Computed values

With HSE06, we obtain for Pd8Sn3 in C2/m (+3% uniaxial strain along [100]) (remark: doubtful: the average over energy may be far from the value at the Fermi level itself, and can even change the other way) a density of states within about 0.4 eV of the Fermi level of 0.310 states/eV per atom.
Calculations on USbBi in P4/nmm (under biaxial strain of +3.6% in the (001) plane, other dimensions fixed) with LDA+SOC yield a density of states within about 0.4 eV of the Fermi level of 1.837 states/eV per atom, a largest spin moment on one atom of 1.556 μB and a largest orbital moment on one atom, in size of 3.027 μB.
Calculations on Fe₂NiB in I4̄ (+3% [100] uniaxial strain) with r2SCAN yield a density of states within about 0.4 eV of the Fermi level of 0.645 states/eV per atom, a spin polarisation near the Fermi level of -50.65 %, a largest spin moment on one atom of 2.792 μB, an energy relative to the unstrained cell of 4.875 meV/atom and a uniaxial stress, positive in tension of 5.124 GPa.
With vdW-DF3-opt1, we obtain for Ga3B5N5P3 in P3m1 a density of states within about 0.4 eV of the Fermi level of 0.278 states/eV per atom.
With r2SCAN, we obtain for MnPt₅Co₆ in Cmmm a density of states within about 0.4 eV of the Fermi level of 0.918 states/eV per atom, a spin polarisation near the Fermi level of -62.67 % and a largest spin moment on one atom of 3.583 μB.
With PBEsol, we obtain for BaCa₂Ag₃O₆ in C2/m a density of states within about 0.4 eV of the Fermi level of 0.168 states/eV per atom.
With LDA, we obtain for CaMnRuSi₂ in I4̄m2 (spiral magnetic structure, 120° turn angle) a density of states within about 0.4 eV of the Fermi level of 0.756 states/eV per atom, a largest spin moment on one atom of 1.803 μB and an energy relative to the parallel start of 113.4 meV per Mn atom.
Calculations on Sr₂Mg₂ZnIn₃Si₄ in Cm with PBEsol yield a density of states within about 0.4 eV of the Fermi level of 0.298 states/eV per atom.
Calculations on Zr₂PtNiSi₄ in Cmc2₁ (+0.75% equibiaxial strain in (001)) with r2SCAN yield a density of states within about 0.4 eV of the Fermi level of 0.462 states/eV per atom, an energy relative to the unstrained cell of 1.233 meV/atom and a mean in-plane stress, positive in tension of 1.703 GPa.
With r2SCAN, we obtain for MoCu₃RuNi₃ in Pmm2 a density of states within about 0.4 eV of the Fermi level of 1.060 states/eV per atom.
With r2SCAN, we obtain for PtFe₁₅ in Pm3̄m a density of states within about 0.4 eV of the Fermi level of 0.657 states/eV per atom, a spin polarisation near the Fermi level of -59.19 % and a largest spin moment on one atom of 2.814 μB.
With HISS, we obtain for TaSe5 in Cmcm a density of states within about 0.4 eV of the Fermi level of 0.256 states/eV per atom.
With PBEsol, we obtain for Ca2Co2Cu in Immm (spins parallel) a density of states within about 0.4 eV of the Fermi level of 1.050 states/eV per atom, a spin polarisation near the Fermi level of -37.34 % and a largest spin moment on one atom of 0.925 μB.
Calculations on TiHfZrTaSe₈ in Cm (P = 1 GPa) with BEEF-vdW yield a density of states within about 0.4 eV of the Fermi level of 0.376 states/eV per atom.
Calculations on ordered Mg₂PdGa₀.₅Al₀.₅ in P6̄ with PBEsol (remark: doubtful: the k-mesh, or the interpolation on it, may be too coarse) yield a density of states within about 0.4 eV of the Fermi level of 0.290 states/eV per atom.
With PBEsol, we obtain for Hf₃Fe₂Ni in P4/mmm a density of states within about 0.4 eV of the Fermi level of 0.786 states/eV per atom.
Calculations on TaVNi₁₂In₂ in I4/mmm with MS-PBEl yield a density of states within about 0.4 eV of the Fermi level of 0.598 states/eV per atom.
With r2SCAN+rVV10, we obtain for Ni12AlP3 in P4/mmm (+1.6% biaxial strain in the (100) plane, other dimensions held) a density of states within about 0.4 eV of the Fermi level of 0.771 states/eV per atom.
With PBEsol, we obtain for CoGa₂O₆ in Pnnm (nonmagnetic calculation) a density of states within about 0.4 eV of the Fermi level of 0.915 states/eV per atom and an energy relative to the ferromagnetic start of 290.8 meV per Co atom.
With r2SCAN, we obtain for beta-Mn-type Mo₃Al₂C (under biaxial strain of +3% in the (110) plane, other dimensions fixed) a density of states within about 0.4 eV of the Fermi level of 0.634 states/eV per atom, an energy relative to the unstrained cell of 34.47 meV/atom and a mean in-plane stress, positive in tension of 12.94 GPa.
Calculations on ZrNbSe₃Te in Pm (+1.5% equibiaxial strain in (001)) with optB88-vdW yield a density of states within about 0.4 eV of the Fermi level of 0.558 states/eV per atom.
With r2SCAN, we obtain for Ru₆Pt₆CuNi₃ in Fmm2 (cell parameters taken from Ru₆Co₆CuNi₃) a density of states within about 0.4 eV of the Fermi level of 1.069 states/eV per atom.
Calculations on La₂AsBi in R3̄m with SG4 yield a density of states within about 0.4 eV of the Fermi level of 0.236 states/eV per atom.
With r2SCAN, we obtain for Pt₃CuNiAl₃ in I4mm (+2% equibiaxial strain in (100)) a density of states within about 0.4 eV of the Fermi level of 0.433 states/eV per atom, an energy relative to the unstrained cell of 8.798 meV/atom and a mean in-plane stress, positive in tension of 5.045 GPa.